Simulation summary

[Ce(C₅H₇NO₄)(H₂O)₅]⁺ in aqueous solution, square antiprismatic, doublet, ligand bound by 1 amine N and 2 carboxyl O; ligand, in any protonation state: L-glutamate; B3LYP-D4/C-PCM with no outer waters; Ce–O(carboxy) bond length, shortest 2.413 angstrom; d_max(Ce–O_carboxyl) 2.424 angstrom; bond length d(Ce–N) to the amine donor 2.668 angstrom; shortest Ce–O(water) distance 2.593 angstrom; longest Ce–water bond distance 2.629 angstrom